Simulation summary

F adsorbed on clean Au(111), coverage 10.3 nm⁻², removal of one surface atom as AuF3(g), cell area 0.87 nm² | r2SCAN+rVV10 (remark: not checked against measurements; a rebuilt layer, which a real surface needn't reach; an upper bound) | energy required for removal at the least strongly held site found, any ligands being taken from the surface 3.40 eV
(10-10) surface of AlN, capped with one OH per top-layer Al and one H per top-layer N, after uptake of 6.5 HCl per nm², removal of one surface atom as NH3(g), cell area 0.93 nm² | rev-vdW-DF2//r2SCAN+rVV10 (remark: not checked against measurements; a rebuilt layer, which a real surface needn't reach; an upper bound; the starting surface has a lower form) | energy required for removal at the least strongly held site found, any ligands being taken from the surface 0.65 eV
F-bearing fluorinated hexagonal La2O3(0001), restructured, after 5.0 HF/nm² have adsorbed, removal of one surface atom as LaF3(g), cell area 1.20 nm² | rev-vdW-DF2//r2SCAN+rVV10 (remark: not checked against measurements; a rebuilt layer, which a real surface needn't reach; an upper bound) | energy required for removal at the least strongly held site found, any ligands being taken from the surface 4.55 eV
HF-treated amorphous HfO2 (bare before treatment, 15.1 HF/nm² adsorbed), removal of one surface atom as HfF4(g), cell area 1.20 nm² | HSE06//r2SCAN+rVV10 (remark: not checked against measurements; a rebuilt layer, which a real surface needn't reach; an upper bound; one patch of a glass that a learned potential made) | energy required for removal at the least strongly held site found, any ligands being taken from the surface 2.76 eV
HCl-dosed m-WO3(001), initially clean, at an uptake of 5.5 HCl nm⁻², removal of one surface atom as WO2Cl2(g), cell area 1.08 nm² | r2SCAN+rVV10 (remark: not checked against measurements; an upper bound) | energy required for removal at the least strongly held site found, any ligands being taken from the surface 4.21 eV
reconstructed clean β-Si3N4(0001) surface after replacement of 2.7 N atoms per nm² with 3 Br each, removal of one surface atom as SiBr4(g), cell area 1.50 nm² | RPBE//r2SCAN+rVV10 (remark: not checked against measurements; a rebuilt layer, which a real surface needn't reach; an upper bound) | energy required for removal at the least strongly held site found, any ligands being taken from the surface 0.16 eV
amorphous Si2N2O (1.7 NH2, 3.4 OH, 3.4 NH per nm²) with 3.4 HF per nm² adsorbed, removal of one surface atom as NH3(g), cell area 1.18 nm² | rev-vdW-DF2//r2SCAN+rVV10 (remark: not checked against measurements; a rebuilt layer, which a real surface needn't reach; an upper bound; one patch of a glass that a learned potential made; the starting surface has a lower form) | energy required for removal at the least strongly held site found, any ligands being taken from the surface 0.57 eV
diamond(100)-(2×1), with one H on each dimer atom, after replacing 7.9 H per nm² by Br, removal of one surface atom as CBr2(g), cell area 1.01 nm² | RPBE//r2SCAN+rVV10 (remark: not checked against measurements; an upper bound) | energy required for removal at the least strongly held site found, any ligands being taken from the surface 6.27 eV
O adsorbed on clean Pd(111), coverage 7.6 nm⁻², removal of one surface atom as Pd(g), cell area 0.79 nm² | r2SCAN+rVV10 (remark: not checked against measurements; a rebuilt layer, which a real surface needn't reach; an upper bound; its electronic state is in doubt; r2SCAN+rVV10's magnetism here may be an artefact) | energy required for removal at the least strongly held site found, any ligands being taken from the surface 5.00 eV
hydroxylated α-Al2O3(1-102), with 4.1 terminal OH and 4.1 bridging OH per nm², after adsorbing 1.6 HCl per nm², removal of one surface atom as H2O(g), cell area 1.22 nm² | HSE06//r2SCAN+rVV10 (remark: not checked against measurements; an upper bound; the starting surface has a lower form) | energy required for removal at the least strongly held site found, any ligands being taken from the surface 1.56 eV
TiO2-terminated tetragonal SrTiO3(001), initially bare, with 9.9 O per nm² each replaced by 2 F, removal of one surface atom as SrF2(g), cell area 1.21 nm² | r2SCAN+rVV10 (remark: not checked against measurements; a rebuilt layer, which a real surface needn't reach; an upper bound; the slab may be too thin) | energy required for removal at the least strongly held site found, any ligands being taken from the surface 4.63 eV
rearranged amorphous SiO2 with free OH groups after adsorption of 0.7 HF/nm², removal of one surface atom as H2O(g), cell area 1.45 nm² | RPBE//r2SCAN+rVV10 (remark: not checked against measurements; a rebuilt layer, which a real surface needn't reach; an upper bound; one patch of a glass that a learned potential made) | energy required for removal at the least strongly held site found, any ligands being taken from the surface 4.39 eV